With r2SCAN+rVV10, we obtain for a loss peak (mostly the symmetric Si-H stretch of SiH3 bonded to Si) in the infrared difference spectrum (after less before, reacting groups only, field normal to the surface, 20 cm-1 line width) of the step SiH3* → SiH* + H2(g) (at two bonded surface atoms (Si-SiH3 and Si-H)) on Si(110) with adsorbed H covering the rest of the surface (in-plane cell area of 1.3 nm²) (remark: the product may have lower forms) a harm. freq. of 2190 cm⁻¹.